Simulation summary

Crystal & Symmetry & System & Theory & Remark & Result \\
\hline
Nb5Te4 & I4/m & -0.5% biaxial strain in the (001) plane & r²SCAN & - & density of states within about 0.2 eV of the Fermi energy 0.581 states/eV per atom; strain energy 0.652 meV per atom; mean in-plane stress (negative in compression) -0.810 GPa \\
MoP2 & Cmc21 & - & PBEsol+DMFT & - & largest screened d-shell local moment in the paramagnetic phase 0.079 μ_B; largest instantaneous d-electron local moment 1.705 μ_B; mass enhancement m*/m 1.079 \\
monoclinic C$_{6}$H$_{11}$F$_{6}$N$_{2}$P & P2$_{1}$/c, #14 & - & HSE06+D3(BJ) & doubtful & hole effective mass (harmonic mean over directions) 7.640 mₑ \\
hexagonal V$_{4}$NiGaC$_{2}$ & P$\bar{6}$m2, #187 & - & GGA-PBEsol & - & density of states within about 0.2 eV of the Fermi energy 0.635 states/eV per atom \\